Simulation summary

* BaTiO3 (Amm2): DFT (PBE) structural energy difference relative to the C2221 form -1.99 meV/atom
* beta-quartz GeO$_{2}$: DFT (PBE) structural energy difference relative to the C2221 form 42.60 meV/atom